Calculated properties

Within r2SCAN meta-GGA, HfSnS3O (Cm) is found to have a mean nearest-neighbour (NN) distance of oxygen for a coordination number of 3 of 2.246 Å and a mean nearest-neighbour (NN) distance of sulfur for a coordination number of 3 of 2.574 Å.